According to r²SCAN+rVV10, I4mm BaSrTi2O6(110) [perovskite (100)] on P21/c Bi2O3(10-1) has a work of separation (WoS) of 1.03 J/m2, a d$_{min}$ (film–substrate) of 1.86 Å and a dipole potential step across the interface of 1.03 eV.
At the r²SCAN+rVV10 level, P63/mmc Mg(10-10) on P63/mmc NiAs(10-11) shows a work of separation (WoS) of 2.15 J/m2, a d$_{min}$ (film–substrate) of 2.43 Å and a work function of Mg minus that of NiAs of -0.985 eV.
At the r²SCAN+rVV10 level, I4/mmm VNi3(112) on I4/mmm MoSi2(101) shows a work of separation (WoS) of 4.57 J/m2, a d$_{min}$ (film–substrate) of 2.14 Å and a work function of VNi$_{3}$ minus that of MoSi$_{2}$ of 0.135 eV.
At the r²SCAN+rVV10 level, a SrTiO$_{3}$(100)/Sr$_{3}$Sn$_{2}$O$_{7}$(100) junction shows a work of separation (WoS) of 2.95 J/m2, a d$_{min}$ (film–substrate) of 1.93 Å and a dipole potential step across the interface of 2.07 eV.